DFT results

Crystal, Space group, Case, Method, Remark, Surface energy σ [J/m2]
Cd3NiCr8S16, Cc, (010) slab, r2SCAN, -, 1.2
HfN2, I4/mcm, (001) surface, r2SCAN, -, 1.2
CaPdF4, I4/mcm, (001) slab, r2SCAN, -, 0.5
CaCdO2, P4/mmm, (110) slab, r2SCAN, -, 0.8
LaNi2As2, I4/mmm, "(001) slab, no spin", r2SCAN, -, 1.1
SbTeBr, Pnma, (101) slab, r2SCAN+rVV10, -, 0.2
BeCrN2, R3m, "(10-11) slab, no spin", r2SCAN, may be polar, 2.5
BaAgAs, P63/mmc, (11-24) surface, r2SCAN+rVV10, -, 0.8
LiZn2GaSe4, I-42m, (001) surface, r2SCAN+rVV10, -, 0.7
Ti4N, Cmmm, (010) slab, r2SCAN, -, 2.2
SrMg2Sb2, P-3m1, (01-11) surface, r2SCAN, -, 0.4
D022 TaPt3, I4/mmm, (001) surface, r2SCAN, -, 2.1
Fe3Bi, P63/mmc, (21-30) slab, r2SCAN, -, 0.8
Zr2TaNb2Mn6Fe2Al2, I-4, (110) slab, r2SCAN, -, 2.2
Rb4MnCl6, R-3c, (11-20) slab, r2SCAN+U+rVV10, -, 0.2
ordered Be2GaGe1.5Si0.5N5, P21, (001) slab, r2SCAN, -, 2.1
TiTaNb3Te2Se6, P63/mmc, "(0001) slab, another cut", PBEsol, -, 0.8
As2Se3, C2/m, (201) slab, r2SCAN+rVV10, -, 0.2
VWB2, I41md, (114) surface, r2SCAN, -, 3.5
ZrNb2Fe5, R3m, (10-11) surface, r2SCAN, -, 2.5
ScIrTe, F-43m, (110) slab, r2SCAN, -, 1.1
Co3NiAlSi3, P1, "(100) surface, no spin", r2SCAN, -, 2.1
FeCo3Ni3B3, P63mc, (11-20) slab, PBEsol, -, 2.9
CsNdCdTe3, Cmcm, (130) slab, r2SCAN+rVV10, -, 0.4